First-principles data

r2SCAN with HSE06 band edges gives Pd on the Bi site (PdBi) in BiCuPdSe3 in #19 (remark: further charges may be stable) a number of unpaired electrons (q = 0) of 1 and a number of unpaired electrons (q = -1) of 2.